| formula | case | method | remark | result |
|---|---|---|---|---|
| sulfur–strontium neutral-atom pair in isolation | collision treated classically, repulsive wall only, lowest state found, as a function of relative translational energy | scalar-relativistic PBE0 | not checked against measurements | momentum-transfer cross section (at 100 eV) 4.09 Å²; momentum-transfer cross section (at 300 eV) 2.40 Å²; momentum-transfer cross section (at 1000 eV) 1.14 Å²; momentum-transfer cross section (at 3000 eV) 0.541 Å² |
| helium–tellurium neutral-atom pair in isolation | most stable electronic state found | scalar-relativistic r2SCAN | - | highest occupied orbital energy (1.4 Å apart) -5.97 eV; highest occupied orbital energy (1.5 Å apart) -5.91 eV; highest occupied orbital energy (1.6 Å apart) -5.87 eV; highest occupied orbital energy (1.8 Å apart) -5.83 eV; highest occupied orbital energy (2 Å apart) -5.39 eV; highest occupied orbital energy (2.2 Å apart) -5.39 eV |
| Ru(0001) with 1.0 F/nm² on the terrace | etch step *RuO2 + *F → RuO2F(g) (the Ru is an adatom, and takes F from the terrace), cell area 1.01 nm² | r2SCAN+rVV10 | not checked against measurements; a higher saddle may lie on the way; the open-shell product is less sure | overall barrier (largest rise from any state to a later one, desorption included) 5.08 eV |
| a-InGaZnO4 (cooling rate 3 K/ps) | Zn atom (bonded to 4 O; 3.87 Å from the defect) at an O vacancy (charge +2; the missing O was bonded to 1 In, 1 Ga and 2 Zn; nearest metals Zn at 2.1 Å, In at 2.2 Å, Zn at 2.3 Å, Ga at 2.6 Å and Ga at 3.6 Å) | HSE06 on r2SCAN geometries | such values missed their lab check; a learned potential made the glass; includes a lasting rearrangement of the glass | quadrupole coupling C_Q of ⁶⁷Zn -21.0 MHz |